PBEsol run on yttrium cobalt telluride Y3CoTe (space group #11), +1.5% shear, axes [010] and [100] finished: density of states within about 0.2 eV of the Fermi level = 0.816 states/eV per atom, energy relative to the unstrained cell = 0.720 meV/atom, shear stress = 0.618 GPa
MGGAC run on intermetallic Ni4Cu3Zn (space group #139), biaxial ε_∥ = -0.8%, (100) plane (remark: doubtful: the average over energy may be far from the value at the Fermi level itself, and can even change the other way) finished: density of states within about 0.2 eV of the Fermi level = 1.061 states/eV per atom
SCAN run on Mg2Ti4CN (space group #164), -2% axial strain in the [0001] direction finished: density of states within about 0.2 eV of the Fermi level = 0.607 states/eV per atom
rev-vdW-DF2 run on palladium silver bromide PdAgBr6 (space group #12) finished: density of states within about 0.2 eV of the Fermi level = 0.352 states/eV per atom
HSE06 run on intermetallic Ta5Au (space group #12) finished: density of states within about 0.2 eV of the Fermi level = 0.593 states/eV per atom
PBEsol run on yttrium indium silicide Y3In3Si (space group #44), cell parameters taken from La3In3Si (remark: doubtful: the average over energy may be far from the value at the Fermi level itself, and can even change the other way) finished: density of states within about 0.2 eV of the Fermi level = 0.802 states/eV per atom
OFR2 run on Ca3Ag4In2 (space group C2/m), +2.4% uniaxial strain along [100] finished: density of states within about 0.2 eV of the Fermi level = 0.567 states/eV per atom
PBEsol+D3(BJ) run on intermetallic CeGa (space group #166) finished: density of states within about 0.2 eV of the Fermi level = 1.196 states/eV per atom, mean Fermi velocity = 3.937 10⁵ m/s, energy relative to the Cmcm structure = 60.35 meV/atom